DFT results

Compound  Space group  Case  Theory  Remark  net spin moment [μB/atom]
Ti3MnCo4  Im-3m, cubic  -  DFT (PBEsol)  -  0.76
Mn2ZnC  -  (11-20) film, about 8 Å thick (on the ordered crystal's own axes), with Cr for the outermost Mn  DFT (r2SCAN)  -  1.27
Pu2Ni2Sn(100) slab  P4/mbm, tetragonal  3.5 Å thick film  DFT (LDA)  not the ground state  2.20
Fe5Pt5Pd2  -  (100)-oriented slab, thickness ≈ 12 Å, indices referred to the ordered cell, Co substituted for the outermost Fe  DFT (r2SCAN)  -  1.42
FeCo2Pt5Ni2(110) slab  P4/mmm, tetragonal  3.8 Å thick film  DFT (PBEsol)  -  1.09
CoGaGe  P4/nmm  (100) surface, 9.8 Å film  DFT (LDA)  -  0.00
orthorhombic GdTiO3(100) slab  -  5.6 Å thick film  PBEsol+U+SOC  -  1.59
Co3Si(010) slab  Cmcm, orthorhombic  7.3 Å thick film  DFT (LDA)  -  0.76
Cs2CuMnI3Cl3  Fmm2  -  PBEsol+SOC  -  0.40
Ti5V3O16  P1  -  HSE12s  -  0.12
FePt2  P-62m, hexagonal  -  hybrid DFT (HSE06)  -  1.39
CaFe2SiP  -  (100)-oriented slab, approximately 8 Å thick, with Sr on the outermost Ca sites  DFT (PBEsol)  -  0.31
clinopyroxene SrCoGe2O6(001) slab  -  5.3 Å thick film  hybrid DFT (HSE06)  -  0.30
CoNiCu(100) slab  P4/nmm, tetragonal  6.2 Å thick film  hybrid DFT (HSE06)  -  0.94
FeCoZn(110) slab  I4mm, tetragonal  10.1 Å thick film  DFT (PBEsol)  -  1.27
manganese aluminum (MnAl)  -  (100)-oriented slab, thickness ≈ 8 Å, indices referred to the ordered cell, In substituted for the outermost Al  optB86b-vdW+SOC  -  1.08
MnFe3Co2(010) slab  Cmmm, orthorhombic  11.9 Å thick film  vdW-DF-cx  -  2.24
YMn2Ga4(101) slab  I4/mmm, tetragonal  8.0 Å thick film  hybrid DFT (HSE06)  -  1.13
V4AgTe8  F-43m, cubic  -  hybrid DFT (HSE06)  -  0.54
σ-nickel pyrophosphate(010) slab  P21/c, monoclinic  14.7 Å thick film  r2SCAN+rVV10  not the ground state  0.36
Ni4Al  Imma, orthorhombic  -  hybrid DFT (HSE06)  -  0.43
Ni3Cu  P4/mmm, tetragonal  -  DFT (PBEsol)  -  0.41
TaMnRuGa(110) slab  F-43m, cubic  6.4 Å thick film  DFT (PBEsol)  -  0.52
CrTi2NbN4  P2/m, monoclinic  -  DFT (r2SCAN)  -  0.27